Computed values

With PET-MAD-S 1.6 (machine-learned potential), we obtain for the Ta-V compound TaV3 (Fm-3m, No. 225) a lowest ω_opt(Γ) (< 0 if imaginary) of 177.3 cm⁻¹.

With DFT-HSE06, we obtain for NiSi (Pmmn) a lowest ω_opt(Γ) (< 0 if imaginary) of 188.1 cm⁻¹.